Calculated properties

| compound | space group | functional | elastic constant C33 [GPa] | elastic constant C44 [GPa] | Poisson's ratio (Voigt–Reuss–Hill average) | polycrystalline longitudinal sound velocity [km s⁻¹] | aggregate shear-wave velocity VS [km s⁻¹] | elastic Debye temperature θD [K] |
|---|---|---|---|---|---|---|---|---|
| LaScNi2Si2 | P-3m1, #164 | PBEsol | 180.1 | 59.08 | 0.261 | 5.995 | 3.409 | 438.1 |